GGA-PBEsol run on In2SeS, sheet finished: mean distance to the nearest neighbour = 2.580 Å, height between the outermost atoms = 5.249 Å, lattice constant a = 3.919 Å, mean distance from the In site to its 4 nearest neighbours = 2.629 Å
GGA-PBE run on GaIn5Se6, 2D sheet, +4.8% biaxial strain in its plane finished: mean distance to the nearest neighbour = 2.663 Å, height between the outermost atoms = 5.086 Å, shortest distance from Se to its first shell of neighbours = 2.559 Å, longest distance from Se to its first shell of neighbours = 2.747 Å
rVV10 run on NiO in Pmn21, no. 31, on the lattice of SnO finished: mean distance to the nearest neighbour = 1.813 Å, mean distance from the Ni site to its 3 nearest neighbours = 1.828 Å
GGA-PBEsol run on BrCrO, 2D sheet, +3% biaxial strain in its plane finished: mean distance to the nearest neighbour = 2.166 Å, height between the outermost atoms = 5.200 Å, shortest distance from Br to its first shell of neighbours = 2.465 Å, longest distance from Br to its first shell of neighbours = 2.465 Å
GGA-PBEsol run on GeHfO4 in P-4m2, no. 115, on the lattice of HfTiO4 finished: mean distance to the nearest neighbour = 1.959 Å, mean distance from the Ge site to its 4 nearest neighbours = 1.937 Å
GGA-PBEsol run on PtRh in R-3m, no. 166, on the lattice of CoPt finished: mean distance to the nearest neighbour = 2.619 Å, mean distance from the Rh site to its 12 nearest neighbours = 2.644 Å
GGA-PBEsol run on Co2NiS2Sn2 in C2/m, no. 12, +2% uniaxial strain along [001], other dimensions held finished: mean distance to the nearest neighbour = 2.298 Å, shortest distance from S to its first shell of neighbours = 2.152 Å, longest distance from S to its first shell of neighbours = 2.154 Å
GGA-PBEsol run on CoCuGe2 in Pnnm, no. 58, on the lattice of IrCuGe2 finished: mean distance to the nearest neighbour = 2.481 Å, mean distance from the Co site to its 8 nearest neighbours = 2.512 Å
GGA-PBEsol run on HfTi2Se6, sheet, +2.4% uniaxial strain in its plane, at right angles to a shortest lattice vector finished: mean distance to the nearest neighbour = 2.561 Å, height between the outermost atoms = 3.096 Å, shortest distance from Hf to its first shell of neighbours = 2.625 Å, longest distance from Hf to its first shell of neighbours = 2.644 Å, transverse strain in the plane = -0.586 %
GGA-PBE run on GePd2Pt2Si3 in Pm, no. 6, on the lattice of Ni2Pt2GeSi3 finished: mean distance to the nearest neighbour = 2.411 Å, mean distance from the Pd site to its 10 nearest neighbours = 2.626 Å
GGA-PBEsol run on Li4TaCo3O8 in R-3m, -4.5% uniaxial strain along [0001], other dimensions held finished: mean distance to the nearest neighbour = 2.005 Å, shortest distance from Li to its first shell of neighbours = 2.023 Å, longest distance from Li to its first shell of neighbours = 2.109 Å
GGA-PBE run on Ta2CSi in Pmm2, on the lattice of Hf2CSi finished: mean distance to the nearest neighbour = 2.445 Å, mean distance from the Ta site to its first shell of neighbours = 2.318 Å
GGA-PBE run on Ga2O3 in C2/c, no. 15, on the lattice of Ru2O3 finished: mean distance to the nearest neighbour = 1.939 Å, mean distance from the Ga site to its 6 nearest neighbours = 2.067 Å
PBE+D3(BJ) run on Cl2NbP2Sc in Pm, no. 6, on the lattice of ScNbP2Br2 finished: mean distance to the nearest neighbour = 2.472 Å, mean distance from the Cl site to its 3 nearest neighbours = 2.680 Å
GGA-PBE run on CdGeP2 in I-42d, no. 122, on the lattice of ZnGeP2 finished: mean distance to the nearest neighbour = 2.325 Å, mean distance from the Cd site to its 4 nearest neighbours = 2.466 Å
GGA-PBEsol run on TaTe2, 2D sheet finished: mean distance to the nearest neighbour = 2.777 Å, height between the outermost atoms = 3.676 Å, lattice constant a = 3.605 Å, mean distance from the Ta site to its 6 nearest neighbours = 2.777 Å